Simulation summary

Calculations on NiCoFe (I4mm, No. 107) with DFT-PBEsol yield a lattice constant a of 2.453 Å, a lattice constant c of 10.62 Å, a ρ of 9.012 g cm⁻³ and an average nearest-neighbor distance of 2.449 Å. Calculations on CoIr2NiAl4 (I4mm) with DFT-PBEsol yield a density of states within about 0.2 eV of the Fermi energy of 0.381 states/eV per atom.